First-principles data

Within HSE12s, AuCuSn2 in R-3 is found to have a density of states within about 0.4 eV of the Fermi level of 0.292 states/eV per atom.
A (100)-cut slab of SrPd2InSn (~9 Å thick, indexed on the ordered crystal's axes, outermost Sn replaced by Pb) was studied in r²SCAN, where its density of states within about 0.2 eV of the Fermi level equals 0.564 states/eV per atom.
The (100) surface plane of TaCo3 in I4/mmm (slab thickness = 9.0 Å) was studied in r²SCAN, where its net magnetic moment equals 0.77 μB per atom.
Ru substituting for Au in A15 Ta3Au in Pm-3n (1 in 8) was studied in optB88-vdW (remark: doubtful: it includes the strain energy of another functional's geometry), where its substitution energy equals -1.02 eV.
Within r²SCAN, the (10-10) surface plane of TiNbGe in P-62m (slab thickness = 17.8 Å) is found to have a surface energy of 2.33 J/m².
Within HSE06, the (010) surface plane of NiAgCu2Al6 in Cm (slab thickness = 8.2 Å) (remark: doubtful: it includes the strain energy of another functional's geometry) is found to have a surface energy of 1.14 J/m².
Neutral antisite cesium on the rubidium sublattice in CsRbHgTe in F-43m (pure-element reservoirs, 32-atom supercell) was studied in PBEsol, where its formation energy equals -0.09 eV.
Within HSE06, the (010) surface plane of VHf3NbC5 in Imm2 (slab thickness = 4.5 Å) is found to have a work function of 3.06 eV.
Within r2SCAN+SOC, Y8GaTe4S3 in R-3m is found to have a density of states within about 0.4 eV of the Fermi level of 0.362 states/eV per atom.
Within B1WC, Ga3Al2AsP3Sb in C2 is found to have a calculated band gap of 1.57 eV.
Within PBEsol, the (001) surface plane of BaPdZn2 in Cmcm (slab thickness = 11.3 Å) is found to have a work function of 3.52 eV.
A neutral nitrogen vacancy (next to 2 Ti and 4 Zr) in Zr3TiN4 in Cmmm (pure-element reservoirs, 32-atom supercell) was studied in PBEsol, where its formation energy equals 3.03 eV.
The (110) surface plane of LaYAg2 in Fm-3m (slab thickness = 5.2 Å) was studied in HSE06, where its density of states within about 0.2 eV of the Fermi level equals 0.927 states/eV per atom.
Within HSEsol, the (010) surface plane of IrPdSi2 in Pmc21 (slab thickness = 12.1 Å) is found to have a calculated band gap of 0.00 eV.
Iron incorporated on the germanium sublattice in germanium(IV) sulfide (GeS2) in I-42d (substituted fraction x = 1/16) was studied in HSE06, where its substitution energy equals 1.24 eV.
Within r²SCAN, the (11-20) surface plane of MgCd2ZnSe4 in P3m1 (slab thickness = 8.4 Å) is found to have a calculated smallest direct gap of 2.380 eV.
Within r2SCAN+SOC, a neutral tungsten vacancy (site 1 of 3) in TaNb2W3C3 in P3m1 (pure-element reservoirs, 36-atom supercell) is found to have a formation energy of 3.31 eV.
Within r²SCAN, tin incorporated on the nickel sublattice in infinite-layer LaNiO2 (substituted fraction x = 1/8) is found to have a density of states within about 0.4 eV of the Fermi level of 0.130 states/eV per atom, a spin polarisation near the Fermi level of -13.21 %, a net spin moment of the cell of 1.967 μB and a largest spin moment on one atom of 1.147 μB.
A neutral native boron interstitial in Sr2H3B5O11 in C2 (42-atom supercell) was studied in MS0, where its net spin moment of the cell equals 1 μB and its largest spin moment on one atom equals 0.307 μB.
Sulfur incorporated on the boron sublattice (site 2 of 2) in TaNb2AlB8 in P6/mmm (substituted fraction x = 1/32) was studied in v2-sregTM, where its density of states within about 0.4 eV of the Fermi level equals 0.290 states/eV per atom.
Within r2SCAN+SOC, a neutral platinum vacancy (site 4 of 4) in Sc2Pt9Zn in P4/mmm (pure-element reservoirs, 24-atom supercell) (remark: doubtful: it includes the strain energy of another functional's geometry) is found to have a formation energy of 1.46 eV.
The (11-20) surface plane of B4PAs2Sb in R3m (slab thickness = 8.5 Å) was studied in HISS+SOC (remark: doubtful), where its calculated smallest direct gap equals 1.652 eV.
The (110) surface plane of half-Heusler ZrIrAs in F-43m (slab thickness = 17.2 Å) was studied in HSE12s, where its calculated band gap equals 0.36 eV.
Within HSE06, the (001) surface of BaCuGa2 in Cmcm (14.2 Å film) is found to have a calculated band gap of 0.00 eV.